Calculated properties

Task: estimate the r²SCAN+U+rVV10 result for CsNaFe2Br8 [P-1, triclinic].
Answer: zz component of the Cs electric-field-gradient tensor in its principal axis system 6.85 ×10²¹ V/m², electric field gradient asymmetry η at the cesium nucleus 0.73, absolute value of the nuclear quadrupole coupling constant of cesium 0.569 MHz, highest zero-field quadrupole resonance frequency of the Cs nuclei 0.115 MHz, zz component of the Na electric-field-gradient tensor in its principal axis system -0.26 ×10²¹ V/m² and electric field gradient asymmetry η at the sodium nucleus 0.11

Q: What does DFT (r2SCAN) give for Ca6MgIn [I4/mmm]?
A: The zz component of the Mg electric-field-gradient tensor in its principal axis system is -0.52 ×10²¹ V/m², the electric field gradient asymmetry η at the magnesium nucleus is 0.00, the absolute value of the nuclear quadrupole coupling constant of magnesium is 2.53 MHz, the highest zero-field quadrupole resonance frequency of the Mg nuclei is 0.758 MHz, the zz component of the In electric-field-gradient tensor in its principal axis system is 2.62 ×10²¹ V/m² and the electric field gradient asymmetry η at the indium nucleus is 0.00.

Task: estimate the DFT (r2SCAN) result for Mg2Ru5SiP2 [P4/mbm, tetragonal].
Answer: zz component of the Mg electric-field-gradient tensor in its principal axis system 0.96 ×10²¹ V/m², electric field gradient asymmetry η at the magnesium nucleus 0.31, absolute value of the nuclear quadrupole coupling constant of magnesium 4.63 MHz, highest zero-field quadrupole resonance frequency of the Mg nuclei 1.36 MHz, zz component of the Si electric-field-gradient tensor in its principal axis system 3.64 ×10²¹ V/m² and electric field gradient asymmetry η at the silicon nucleus 0.00

Q: What does r²SCAN+rVV10 give for In2SnSe4 [P-42m]?
A: The zz component of the In electric-field-gradient tensor in its principal axis system is 3.39 ×10²¹ V/m², the electric field gradient asymmetry η at the indium nucleus is 0.68, the absolute value of the nuclear quadrupole coupling constant of indium is 63.2 MHz, the highest zero-field quadrupole resonance frequency of the In nuclei is 10.1 MHz, the zz component of the Sn electric-field-gradient tensor in its principal axis system is -5.43 ×10²¹ V/m² and the electric field gradient asymmetry η at the tin nucleus is 0.00.

Task: estimate the r²SCAN+rVV10 result for Ag2MgSiSe4 [I-42m, tetragonal].
Answer: zz component of the Si electric-field-gradient tensor in its principal axis system 0.23 ×10²¹ V/m², electric field gradient asymmetry η at the silicon nucleus 0.00, zz component of the Se electric-field-gradient tensor in its principal axis system 26.2 ×10²¹ V/m² and electric field gradient asymmetry η at the selenium nucleus 0.16

Q: What does r²SCAN+U give for MgFeGaO4 [Imma, orthorhombic]?
A: The zz component of the Ga electric-field-gradient tensor in its principal axis system is -1.55 ×10²¹ V/m², the electric field gradient asymmetry η at the gallium nucleus is 0.50, the absolute value of the nuclear quadrupole coupling constant of gallium is 6.42 MHz and the highest zero-field quadrupole resonance frequency of the Ga nuclei is 3.34 MHz.

Q: What does DFT (r2SCAN) give for CaSi(PO4)2 [C2/m, monoclinic]?
A: The zz component of the Ca electric-field-gradient tensor in its principal axis system is -3.52 ×10²¹ V/m², the electric field gradient asymmetry η at the calcium nucleus is 0.69, the absolute value of the nuclear quadrupole coupling constant of calcium is 3.48 MHz, the highest zero-field quadrupole resonance frequency of the Ca nuclei is 0.707 MHz, the zz component of the Si electric-field-gradient tensor in its principal axis system is -2.34 ×10²¹ V/m² and the electric field gradient asymmetry η at the silicon nucleus is 0.23.

Task: estimate the r²SCAN+U result for K2Mn(SO4)F3 [P21/c, monoclinic].
Answer: zz component of the S electric-field-gradient tensor in its principal axis system 3.51 ×10²¹ V/m², electric field gradient asymmetry η at the sulfur nucleus 0.76, absolute value of the nuclear quadrupole coupling constant of sulfur 5.88 MHz and highest zero-field quadrupole resonance frequency of the S nuclei 3.21 MHz